TASK predicts that C_Si + H near the SiO$_{2}$/4H-SiC interface on the (11$\bar{2}$0) face (6.8 Å on the 4H-SiC side of interface 1) (remark: one site in one model; shallow levels aren't counted) has a lowest-formation-energy charge state with the Fermi level at the valence band edge of 4H-SiC of 1 e and a stable charge state for E$_{F}$ at the 4H-SiC conduction band minimum of -1 e.